{"compound": "wz-AlN with a cation-site Y concentration of 8.33%", "system": "film orientation (0001), +1% biaxial strain, Al44Y4N48 simulation cell, one quasi-random structure", "method": "DFT-PBEsol", "remark": "not checked against measurements", "piezoelectrically stiffened longitudinal sound velocity along the c axis [km/s]": 9.61}
{"compound": "wurtzite Al0.67Sc0.33N with Ca on 4.17% of the cation sites and O on 4.17% of the anion sites", "system": "stress-free, one quasi-random Al30Sc16Ca2N46O2 cell", "method": "DFT-r2SCAN", "piezoelectrically stiffened longitudinal sound velocity along the c axis [km/s]": 8.57}
{"compound": "wurtzite GaN with Gd on 25% of the cation sites", "system": "stress-free, one quasi-random Ga36Gd12N48 cell", "method": "DFT (LDA)", "remark": "not checked against measurements", "piezoelectrically stiffened longitudinal sound velocity along the c axis [km/s]": 6.25}
{"compound": "AlN (wurtzite, overall cation-site occupancy: Mg 12.5%, Hf 12.5%, adjacent basal planes filled with dopants in turn)", "system": "unstrained Al36Mg6Hf6N48 supercell", "method": "DFT-r2SCAN", "piezoelectrically stiffened longitudinal sound velocity along the c axis [km/s]": 8.77}
{"compound": "wurtzite AlN with Lu on 16.7% of the cation sites", "system": "(0001) film at -2% biaxial strain, one quasi-random Al40Lu8N48 cell", "method": "DFT-PBEsol", "remark": "not checked against measurements", "piezoelectrically stiffened longitudinal sound velocity along the c axis [km/s]": 8.23}
{"compound": "wurtzite GaN with In on 8.33% of the cation sites", "system": "stress-free, one quasi-random Ga44In4N48 cell", "method": "r²SCAN+rVV10", "remark": "not checked against measurements", "piezoelectrically stiffened longitudinal sound velocity along the c axis [km/s]": 7.89}
{"compound": "(Zn, Ti)-codoped w-AlN with Zn on 8.33% and Ti on 8.33% of cation sites", "system": "film orientation (0001), +1% biaxial strain, Al40Zn4Ti4N48 simulation cell, one quasi-random structure", "method": "DFT (LDA)", "remark": "not checked against measurements", "piezoelectrically stiffened longitudinal sound velocity along the c axis [km/s]": 9.57}
{"compound": "wz-AlN with a cation-site Y concentration of 16.7%", "system": "film orientation (0001), -3% biaxial strain, Al40Y8N48 simulation cell, one quasi-random structure", "method": "DFT (LDA)", "remark": "not checked against measurements", "piezoelectrically stiffened longitudinal sound velocity along the c axis [km/s]": 9.55}
{"compound": "wz-Ga0.75Sc0.25N with a cation-site Gd concentration of 4.17%", "system": "fully relaxed Ga34Sc12Gd2N48 supercell, one special quasi-random structure", "method": "DFT (LDA)", "remark": "not checked against measurements", "piezoelectrically stiffened longitudinal sound velocity along the c axis [km/s]": 6.93}
{"compound": "wz-Al0.75Sc0.25N with a cation-site B concentration of 8.33%", "system": "film orientation (0001), -1% biaxial strain, Al32Sc12B4N48 simulation cell, one quasi-random structure", "method": "DFT (LDA)", "remark": "not checked against measurements", "piezoelectrically stiffened longitudinal sound velocity along the c axis [km/s]": 9.27}
{"compound": "B-doped wurtzite AlN with B on 8.33% of cation sites, confined to alternate (0001) planes", "system": "unstrained Al44B4N48 supercell", "method": "DFT-PBEsol", "piezoelectrically stiffened longitudinal sound velocity along the c axis [km/s]": 11.00}
{"compound": "wz-Al0.67Sc0.33N with a cation-site Ga concentration of 50%", "system": "fully relaxed Ga24Sc16Al8N48 supercell, one special quasi-random structure", "method": "r²SCAN+rVV10", "piezoelectrically stiffened longitudinal sound velocity along the c axis [km/s]": 7.47}
{"compound": "wurtzite Al0.75Sc0.25N with Ga on 16.7% of the cation sites", "system": "(0001) film at -1% biaxial strain, one quasi-random Al28Sc12Ga8N48 cell", "method": "DFT (LDA)", "remark": "not checked against measurements", "piezoelectrically stiffened longitudinal sound velocity along the c axis [km/s]": 8.81}
{"compound": "(Mg, Ge)-codoped w-GaN with Mg on 16.7% and Ge on 16.7% of cation sites", "system": "fully relaxed Ga32Mg8Ge8N48 supercell, one special quasi-random structure", "method": "r²SCAN+rVV10", "remark": "not checked against measurements", "piezoelectrically stiffened longitudinal sound velocity along the c axis [km/s]": 8.04}
{"compound": "wz-GaN with a cation-site La concentration of 16.7%", "system": "fully relaxed Ga40La8N48 supercell, one special quasi-random structure", "method": "DFT-HSE06", "remark": "not checked against measurements", "piezoelectrically stiffened longitudinal sound velocity along the c axis [km/s]": 6.89}
{"compound": "wurtzite Al0.75Sc0.25N with Mg on 6.25% of the cation sites and compensating vacancies on 2.08% of the N sites", "system": "stress-free, one quasi-random Al33Sc12Mg3N47 cell", "method": "DFT-r2SCAN", "piezoelectrically stiffened longitudinal sound velocity along the c axis [km/s]": 9.09}
{"compound": "wz-Al0.75Sc0.25N with a cation-site La concentration of 8.33%", "system": "film orientation (0001), +1% biaxial strain, Al32Sc12La4N48 simulation cell, one quasi-random structure", "method": "r²SCAN+rVV10", "remark": "not checked against measurements", "piezoelectrically stiffened longitudinal sound velocity along the c axis [km/s]": 8.37}
{"compound": "wurtzite-type GaN", "system": "(0001) film, +3% epitaxial strain", "method": "DFT-r2SCAN", "remark": "not checked against measurements", "piezoelectrically stiffened longitudinal sound velocity along the c axis [km/s]": 7.76}
{"compound": "wz-GaN with a cation-site Sc concentration of 33.3%", "system": "film orientation (0001), -3% biaxial strain, Ga32Sc16N48 simulation cell, one quasi-random structure", "method": "DFT-r2SCAN", "remark": "not checked against measurements", "piezoelectrically stiffened longitudinal sound velocity along the c axis [km/s]": 7.74}
{"compound": "wz-AlN with a cation-site Gd concentration of 8.33%", "system": "film orientation (0001), +3% biaxial strain, Al44Gd4N48 simulation cell, one quasi-random structure", "method": "DFT-r2SCAN", "remark": "not checked against measurements", "piezoelectrically stiffened longitudinal sound velocity along the c axis [km/s]": 9.13}
{"compound": "wz-AlN with a cation-site Gd concentration of 16.7%", "system": "film orientation (0001), -1% biaxial strain, Al40Gd8N48 simulation cell, one quasi-random structure", "method": "DFT-PBEsol", "remark": "not checked against measurements", "piezoelectrically stiffened longitudinal sound velocity along the c axis [km/s]": 8.31}
{"compound": "wz-AlN with a cation-site Sc concentration of 8.33%", "system": "film orientation (0001), -2% biaxial strain, Al44Sc4N48 simulation cell, one quasi-random structure", "method": "r²SCAN+rVV10", "remark": "not checked against measurements", "piezoelectrically stiffened longitudinal sound velocity along the c axis [km/s]": 10.96}
{"compound": "wz-AlN with a cation-site Gd concentration of 16.7%", "system": "fully relaxed Al40Gd8N48 supercell, one special quasi-random structure", "method": "r²SCAN+rVV10", "piezoelectrically stiffened longitudinal sound velocity along the c axis [km/s]": 8.50}
{"compound": "wz-ZnO with a cation-site Mg concentration of 33.3%", "system": "film orientation (0001), +2% biaxial strain, Zn32Mg16O48 simulation cell, one quasi-random structure", "method": "DFT-r2SCAN", "remark": "not checked against measurements", "piezoelectrically stiffened longitudinal sound velocity along the c axis [km/s]": 6.37}
{"compound": "wz-GaN with a cation-site Lu concentration of 33.3%", "system": "fully relaxed Ga32Lu16N48 supercell, one special quasi-random structure", "method": "DFT-HSE06", "remark": "not checked against measurements", "piezoelectrically stiffened longitudinal sound velocity along the c axis [km/s]": 5.74}
{"compound": "wz-Al0.83Sc0.17N with a cation-site Gd concentration of 8.33%", "system": "fully relaxed Al36Sc8Gd4N48 supercell, one special quasi-random structure", "method": "r²SCAN+rVV10", "piezoelectrically stiffened longitudinal sound velocity along the c axis [km/s]": 8.63}
{"compound": "wurtzite Al0.83Sc0.17N with La on 16.7% of the cation sites", "system": "stress-free, one quasi-random Al32Sc8La8N48 cell", "method": "DFT-PBEsol", "piezoelectrically stiffened longitudinal sound velocity along the c axis [km/s]": 7.59}
{"compound": "wz-GaN with a cation-site Dy concentration of 4.17%", "system": "fully relaxed Ga46Dy2N48 supercell, one special quasi-random structure", "method": "DFT (LDA)", "remark": "not checked against measurements", "piezoelectrically stiffened longitudinal sound velocity along the c axis [km/s]": 7.70}
{"compound": "(Mg, Ge)-codoped w-GaN with Mg on 12.5% and Ge on 12.5% of cation sites", "system": "fully relaxed Ga36Mg6Ge6N48 supercell, one special quasi-random structure", "method": "DFT-HSE06", "remark": "not checked against measurements", "piezoelectrically stiffened longitudinal sound velocity along the c axis [km/s]": 8.03}
{"compound": "wurtzite AlN with Zn on 25% of the cation sites and Mo on 8.33% of the cation sites", "system": "stress-free, one quasi-random Al32Zn12Mo4N48 cell", "method": "DFT-HSE06", "piezoelectrically stiffened longitudinal sound velocity along the c axis [km/s]": 8.67}
{"compound": "wurtzite AlN with Ca on 4.17% of the cation sites and Ti on 4.17% of the cation sites", "system": "stress-free, one quasi-random Al44Ca2Ti2N48 cell", "method": "DFT-PBEsol", "piezoelectrically stiffened longitudinal sound velocity along the c axis [km/s]": 10.15}
{"compound": "wurtzite Al0.75Sc0.25N:Ca (6.25% of cation sites) with compensating N vacancies (2.08% of N sites)", "system": "fully relaxed Al33Sc12Ca3N47 supercell, one special quasi-random structure", "method": "DFT (LDA)", "piezoelectrically stiffened longitudinal sound velocity along the c axis [km/s]": 8.69}